DFT results

tetragonal Fe2 Ir1 Si1 [P4/nmm, tetragonal] by DFT-r2SCAN => maximum local magnetic moment 2.94 Bohr magnetons, volume magnetization μ0M 1.24 T, abs((N_↑ − N_↓)/(N_↑ + N_↓)) at EF 20 %, energy by which FM order is favored over the best competing order 57 meV per magnetic atom
trigonal ordered Rb₀.₅Na₂.₅As [P3m1, trigonal] by r²SCAN+rVV10 => net spin moment 0.00 Bohr magnetons per atom
TlLuSe2 [P63/mmc] by DFT-r2SCAN => net spin moment 0.00 Bohr magnetons per atom
tetragonal Bi1 O6 Ra2 Ta1 [I4/mmm, tetragonal] by DFT-HSE06 => calculated bandgap 3.95 eV